Calculated properties

formula; symmetry; system; theory; result
AgBO2; Cc; electrons; r2SCAN + SOC; "peak thermoelectric power factor per relaxation time at 300 K 4.1 ×10¹⁰ W/(m K² s); peak thermoelectric power factor per relaxation time at 600 K 11 ×10¹⁰ W/(m K² s); peak thermoelectric power factor per relaxation time at 900 K 20 ×10¹⁰ W/(m K² s)"
CuGaI4; I-4; -; r2SCAN+rVV10; "rms vibrational amplitude of copper along a single axis at T = 0 K 0.058 angstrom; rms vibrational amplitude of gallium along a single axis at T = 0 K 0.048 angstrom; rms vibrational amplitude of iodine along a single axis at T = 0 K 0.048 angstrom"
AgCd2InSe4; I-42m, tetragonal; electron carriers; HSE06 + SOC; "thermopower at 900 K for a doping level of 1e+18 cm⁻³ -360 μV/K; thermopower at 900 K for a doping level of 1e+19 cm⁻³ -178 μV/K; thermopower at 900 K for a doping level of 1e+20 cm⁻³ -62 μV/K"
GaS2; P-1, triclinic; 300 K; r2SCAN+rVV10; "median group velocity of heat-carrying phonons along the direction of lowest thermal conductivity 1.0 km/s; median τ of heat-carrying phonons along the direction of lowest κ 22 ps"